Compound  Space group  Functional  Formation energy per atom [eV atom⁻¹]
Mg2ZnCdTe4  Pm  OFR2  -0.7
LaCu3Al2  P6/mmm  DFT-PBEsol  -0.3
Mg3TaN3  Cmcm  LDA+SOC  -1.0
Zr2AlC MAX phase  -  DFT-PBEsol  -0.7